Simulation summary

TaRuFeAl (F-43m), (110) surface, 4.2 Å film by PET-OMat-S+D3(BJ) (machine-learned potential) => surface energy 3.12 J/m2
Rb2KCu3As2 (R-3m) by HSE06 => shear modulus (Hill average) 7.99 GPa, Young's modulus (Hill average) 21.58 GPa, elastic constant C11 38.09 GPa, elastic constant C12 11.74 GPa, elastic constant C13 18.13 GPa, elastic constant C33 47.58 GPa
CsInBr2 (C2/c) by MACE-MPA-0 (machine-learned potential) (remark: doubtful: it relaxed to a cell whose proportions differ from the given one's by over 8%) => bulk modulus 8 GPa
CrSCl (P3m1), sheet, 1 layer by HSE06 => net moment 1.00 μB/atom
Na3H2I, (100) film, about 9 Å thick (on the ordered crystal's own axes), with Rb for the outermost Na by PBEsol => computed band gap 2.91 eV
HfZrMoN3 (P63mc), neutral Zr-on-Mo antisite, 48-atom cell by vdW-DF3-opt2 => density of states within about 0.4 eV of the Fermi level 0.414 states/eV per atom
BaVSn2F8 (P-1) by PBEsol => lowest optical phonon at the zone centre (negative if imaginary) 46.38 cm⁻¹
CrB-type ScGa(100), 7.9 Å film by HSE06 => work function 3.54 eV
Al8P5BiAs2 (Pm) by r2SCAN => energy of formation -0.58 eV/atom
ZnMoF6 (C2/m), two-dimensional crystal, 1 layer by r2SCAN+rVV10 => net moment 0.25 μB/atom
Ag2ZnF5(110) (Cmcm), 8.0 Å film by HSE06 => computed smallest direct gap 0.256 eV
Y4Fe4InGa (C2/m) by PBEsol => bulk modulus 90 GPa